With DD-r2SCAN, we obtain for a zinc vacancy neighboring tungsten on the indium site in monoclinic InGaZnO4 (P2/m, monoclinic) (ordered-cation cell, In site, coordination number 6 (O), d_avg = 2.19 Å, M = 0 μB (q = +1), M = 1 μB (q = 0)) (remark: such values missed their lab check) a vertical photoionisation energy for electron release from charge state 0 of 1.85 eV and a vertical luminescence energy for valence-band hole capture, initial defect charge 0 of 2.23 eV.

Calculations on a surface O atom (bonded to Hf, and to W of the adsorbate; 1.2 Å above the adsorbate-free surface's top heavy atom) beside reacted WCl6 (split into Cl5W (on Hf and O) and Cl (on Hf)) on bare (-111) surface of monoclinic HfO2 (θ = 0.76 nm⁻²) with r2SCAN+rVV10 (remark: other products may be lower) yield a r(O-Hf) of 2.22 Å and a length of the O-W bond to the adsorbed species of 1.75 Å.

With r2SCAN, we obtain for palladium diffusion by exchange with a vacancy in hexagonal Os (P63/mmc, hexagonal) (Os-site substitutional–vacancy pair, vacancy also on the Os site) (remark: this method missed its lab check on differences between solutes) a Q with thermal equilibrium vacancies of 6.07 eV and an activation energy of diffusion at a fixed vacancy concentration of 2.80 eV.

Calculations on an O atom (bonded to 2 In and 2 Zn; 2.80 Å from the defect) at an O vacancy with one H 3.5 Å away (charge -1; as H on metal; the missing O was bonded to 1 In and 3 Zn; the metals nearest to the vacant site are Zn at 1.5 Å, Zn at 2.0 Å, Zn at 2.1 Å, In at 2.1 Å and In at 3.5 Å) in amorphous In-Zn oxide (In:Zn = 1:3) with r2SCAN (remark: such values missed their lab check; a learned potential made the glass; it may ionize in a larger cell; metals trap two of the electrons, and in HSE06 such forms are almost never as stable as charge +1) yield a ¹⁷O quadrupole coupling C_Q (eQV_zz/h) of 4.08 MHz and an electric field gradient asymmetry parameter of 0.48.